Calculated properties

compound; symmetry; functional; average DOS within approximately ±0.2 eV of the Fermi level [states/eV per atom]
trigonal YAl2Si2; P-3m1; LDA; 0.330